Simulation summary

| crystal | space group | functional | μ_0M_s [T] |
|---|---|---|---|
| monoclinic Ba3EuO9Pa2 | C2, no. 5 | r2SCAN | 0.31 |
| RbNaPaS3 | P21/m | r2SCAN+rVV10 | 0.072 |